Q: What does PBEsol+U+V give for RbAg₂FeV₂O₈ (space group P3̄, no. 147)?
A: The d-orbital contribution to the valence band maximum from PBEsol+U+V is 54 %, the average U value from linear response theory is 6.56 eV and the average intersite interaction V with the ligands from linear-response theory is 1.36 eV.

Q: What does HSE give for BPO4 (space group Pc)?
A: The magnetization M is 0.00 μ_B/atom.

Task: estimate the r²SCAN result for UZrIr₆ (space group P4/mmm, no. 123).
Answer: magnetization M 0.00 μ_B/atom

Task: estimate the r²SCAN result for ordered LiSr₀.₅Ca₀.₅N (space group P4̄m2, no. 115).
Answer: magnetization M 0.00 μ_B/atom